Calculated properties

Crystal & System & Theory & Remark & Result \\
\hline
Ru_4/SiO2(101) (α-cristobalite, 4.9 NH2 nm⁻²) & lowest total energy among the structures sampled, no cluster-surface reaction & r2SCAN+rVV10 & this method missed its lab check; may include a change of the surface itself; an atom lies within the surface; includes the cost of raising sunken adatoms to the surface; the surface is metastable, as it has a lower form; the flat form isn't level & cluster binding energy per atom vs. separated adatoms on the surface (positive = bound) 1.40 eV \\
2-atom Bi cluster adsorbed on H-passivated Si(100)-2×1, one H bonded to every dimer atom & lowest total energy among the structures sampled, no cluster-surface reaction & HSE06+D3(BJ)//r2SCAN+rVV10 & the same calculation in r2SCAN+rVV10 missed its lab check; rests on an intact structure that is metastable against reacting with the surface & cluster binding energy per atom vs. separated adatoms on the surface (positive = bound) 0.99 eV; single-atom removal energy, referenced to an isolated adatom on the surface 1.97 eV \\
a 4-atom Cu cluster on bare TiN(111), ending in Ti & lowest form found, unreacted with the surface & DFT-PBEsol & the same calculation in r2SCAN+rVV10 missed its lab check; the program warned about an electronic state; the slab's magnetism may be an artefact & cluster binding energy per atom vs. separated adatoms on the surface (positive = bound) 0.23 eV; single-atom removal energy, referenced to an isolated adatom on the surface 0.33 eV \\
a 6-atom Ag cluster on bare α-Al2O3(0001) & lowest form found, unreacted with the surface & r2SCAN+rVV10 & this method missed its lab check; the flat form isn't level & cluster binding energy per atom vs. separated adatoms on the surface (positive = bound) 1.33 eV; single-atom removal energy, referenced to an isolated adatom on the surface 2.07 eV; ΔE per atom relative to bulk metal 0.95 eV; average energy per atom needed to remove all atoms of the cluster from the surface to vacuum as free atoms 2.22 eV; energy cost of dividing into two surface-bound clusters with 4 and 2 atoms 1.47 eV; energy cost of dividing into two surface-bound clusters with 3 and 3 atoms 2.53 eV \\
3-atom Bi cluster on bare distorted cubic TaN(100) & lowest total energy among the structures sampled, no cluster-surface reaction & DFT-PBEsol & the same calculation in r2SCAN+rVV10 missed its lab check; a soft, vacancy-free slab, unlike the real crystal & cluster binding energy per atom vs. separated adatoms on the surface (positive = bound) 0.33 eV; single-atom removal energy, referenced to an isolated adatom on the surface 0.59 eV; average energy per atom needed to remove all atoms of the cluster from the surface to vacuum as free atoms 3.30 eV \\
Mo ad-cluster of 2 atoms on Cu(111) & lowest total energy among the structures sampled, no cluster-surface reaction & RPBE & the same calculation in r2SCAN+rVV10 missed its lab check & cluster binding energy per atom vs. separated adatoms on the surface (positive = bound) 1.34 eV; single-atom removal energy, referenced to an isolated adatom on the surface 2.68 eV; ΔE per atom relative to bulk metal 2.28 eV; average energy per atom needed to remove all atoms of the cluster from the surface to vacuum as free atoms 3.37 eV \\
a 4-atom Ag cluster on monolayer MoS2 & lowest form found, unreacted with the surface & rev-vdW-DF2 & the same calculation in r2SCAN+rVV10 missed its lab check & cluster binding energy per atom vs. separated adatoms on the surface (positive = bound) 0.82 eV; single-atom removal energy, referenced to an isolated adatom on the surface 1.21 eV; ΔE per atom relative to bulk metal 1.24 eV; average energy per atom needed to remove all atoms of the cluster from the surface to vacuum as free atoms 1.53 eV; energy cost of dividing into two surface-bound clusters with 2 and 2 atoms 1.18 eV \\